{"compound": "ordered inverse spinel zinc orthostannate", "space_group": "P4122", "system": "Co at the Sn position, each chemical potential set to the energy per atom of the pure element", "method": "rev-vdW-DF2 with HSE06 band edges", "remark": "not checked against measurements", "defect formation energy with EF halfway between the VBM and CBM [eV]": 2.38, "equilibrium charge state for a mid-gap Fermi level [e]": 0.00}
{"compound": "ordered Mg0.125Zn0.875Se", "space_group": "F-43m", "system": "Zr at the Zn position, ordered alloy, Wyckoff 4b, NN: 4 Se, d_avg = 2.47 Å, Δμi = 0 vs. pure elements", "method": "hybrid DFT (HSE06)", "remark": "a hybrid suits this metal reservoir poorly; not checked against measurements", "defect formation energy with EF halfway between the VBM and CBM [eV]": 0.06, "equilibrium charge state for a mid-gap Fermi level [e]": 2, "formation energy (charge +2, Fermi level at VBM) [eV]": -2.44, "formation energy (charge +1, Fermi level at VBM) [eV]": -1.12, "formation energy (charge 0, Fermi level at VBM) [eV]": 1.15}
{"compound": "ordered In0.25Al0.75P", "space_group": "P-43m", "system": "Ba at the In position, ordered alloy, elemental reference states for all atomic chemical potentials", "method": "hybrid DFT (HSE06)", "remark": "not checked against measurements", "defect formation energy with EF halfway between the VBM and CBM [eV]": 1.74, "equilibrium charge state for a mid-gap Fermi level [e]": -1, "formation energy (charge +1, Fermi level at VBM) [eV]": 1.18, "formation energy (charge 0, Fermi level at VBM) [eV]": 1.96, "formation energy (charge -1, Fermi level at VBM) [eV]": 2.94}
{"compound": "ordered Hf0.5Zr0.5O2", "space_group": "Cmmm", "system": "interstitial Pd atom, each chemical potential set to the energy per atom of the pure element", "method": "hybrid DFT (HSE06)", "remark": "a lower state may be missing; a hybrid suits this metal reservoir poorly; not checked against measurements", "defect formation energy with EF halfway between the VBM and CBM [eV]": 3.37, "equilibrium charge state for a mid-gap Fermi level [e]": 1, "formation energy (charge +4, Fermi level at VBM) [eV]": -4.86, "formation energy (charge +3, Fermi level at VBM) [eV]": -3.55, "formation energy (charge +2, Fermi level at VBM) [eV]": -1.90, "formation energy (charge +1, Fermi level at VBM) [eV]": 0.69}
{"compound": "galena (lead(II) sulfide)", "system": "interstitial Mo atom, each chemical potential set to the energy per atom of the pure element", "method": "hybrid DFT (HSE06)", "remark": "a lower state may be missing; a hybrid suits this metal reservoir poorly; not checked against measurements", "defect formation energy with EF halfway between the VBM and CBM [eV]": 2.44, "equilibrium charge state for a mid-gap Fermi level [e]": 3, "formation energy (charge +4, Fermi level at VBM) [eV]": 0.91, "formation energy (charge +3, Fermi level at VBM) [eV]": 1.23, "formation energy (charge +2, Fermi level at VBM) [eV]": 1.90, "formation energy (charge +1, Fermi level at VBM) [eV]": 2.63}
{"compound": "magnesium aluminate spinel", "system": "P at the Al position, each chemical potential set to the energy per atom of the pure element", "method": "rev-vdW-DF2 with HSE06 band edges", "remark": "not checked against measurements", "defect formation energy with EF halfway between the VBM and CBM [eV]": 4.85, "equilibrium charge state for a mid-gap Fermi level [e]": 2}
{"compound": "ordered Ga0.75Al0.25P", "space_group": "P-43m", "system": "Ba at the Ga position, ordered alloy, elemental reference states for all atomic chemical potentials", "method": "r2SCAN with HSE06 band edges", "remark": "not converged with the cell's size; not checked against measurements", "defect formation energy with EF halfway between the VBM and CBM [eV]": 2.31, "equilibrium charge state for a mid-gap Fermi level [e]": -1}
{"compound": "ordered Mg0.75Cd0.25Te", "space_group": "P-43m", "system": "interstitial As atom, ordered alloy, elemental reference states for all atomic chemical potentials", "method": "rev-vdW-DF2 with HSE06 band edges", "remark": "a lower state may be missing; not checked against measurements", "defect formation energy with EF halfway between the VBM and CBM [eV]": 2.32, "equilibrium charge state for a mid-gap Fermi level [e]": 1}
{"compound": "zinc-blende gallium antimonide", "space_group": "F-43m", "system": "Ca at the Ga position, each chemical potential set to the energy per atom of the pure element", "method": "hybrid DFT (HSE06)", "remark": "an unsure finite-size correction; not checked against measurements", "defect formation energy with EF halfway between the VBM and CBM [eV]": 0.49, "equilibrium charge state for a mid-gap Fermi level [e]": -1, "formation energy (charge 0, Fermi level at VBM) [eV]": 0.91, "formation energy (charge -1, Fermi level at VBM) [eV]": 0.93}
{"compound": "luzonite Ga0.75Al0.25As", "system": "Ag at the Al position, ordered alloy, elemental reference states for all atomic chemical potentials", "method": "hybrid DFT (HSE06)", "remark": "not checked against measurements", "defect formation energy with EF halfway between the VBM and CBM [eV]": 2.70, "equilibrium charge state for a mid-gap Fermi level [e]": -2, "formation energy (charge 0, Fermi level at VBM) [eV]": 3.19, "formation energy (charge -1, Fermi level at VBM) [eV]": 3.61, "formation energy (charge -2, Fermi level at VBM) [eV]": 4.38}
{"compound": "rhombohedral Sb2Te3", "space_group": "R-3m", "system": "interstitial Au, with the pure elements as reservoirs", "method": "hybrid DFT (HSE06)", "remark": "an unsure finite-size correction; a lower state may be missing; not checked against measurements", "defect formation energy with EF halfway between the VBM and CBM [eV]": 0.91, "equilibrium charge state for a mid-gap Fermi level [e]": 1, "formation energy (charge +1, Fermi level at VBM) [eV]": 0.68, "formation energy (charge -1, Fermi level at VBM) [eV]": 1.30}
{"compound": "silicon carbodiimide nitride", "space_group": "Aea2", "system": "Re at the C position, each chemical potential set to the energy per atom of the pure element", "method": "r2SCAN with HSE06 band edges", "remark": "not converged with the cell's size; not checked against measurements", "defect formation energy with EF halfway between the VBM and CBM [eV]": 3.74, "equilibrium charge state for a mid-gap Fermi level [e]": -1}
{"compound": "wurtzite cadmium sulphide", "space_group": "P63mc", "system": "Au at the Cd position, each chemical potential set to the energy per atom of the pure element", "method": "rev-vdW-DF2 with HSE06 band edges", "remark": "not checked against measurements", "defect formation energy with EF halfway between the VBM and CBM [eV]": 2.46, "equilibrium charge state for a mid-gap Fermi level [e]": -1}
{"compound": "YAl3N4 (yttrium aluminum nitride)", "space_group": "Cm", "system": "Er at the Y position, ordered alloy, elemental reference states for all atomic chemical potentials", "method": "rev-vdW-DF2 with HSE06 band edges", "remark": "the guest's 4f shell is frozen; not checked against measurements", "defect formation energy with EF halfway between the VBM and CBM [eV]": -0.04, "equilibrium charge state for a mid-gap Fermi level [e]": 0.00}
{"compound": "ordered In0.25Al0.75As", "space_group": "P-43m", "system": "interstitial B atom, ordered alloy, elemental reference states for all atomic chemical potentials", "method": "r2SCAN with HSE06 band edges", "remark": "a lower state may be missing; not checked against measurements", "defect formation energy with EF halfway between the VBM and CBM [eV]": 3.76, "equilibrium charge state for a mid-gap Fermi level [e]": 1}
{"compound": "ordered GeSe0.75S0.25", "space_group": "P-1", "system": "H at the S position, ordered alloy, elemental reference states for all atomic chemical potentials", "method": "rev-vdW-DF2 with HSE06 band edges", "remark": "not checked against measurements", "defect formation energy with EF halfway between the VBM and CBM [eV]": 2.34, "equilibrium charge state for a mid-gap Fermi level [e]": 1}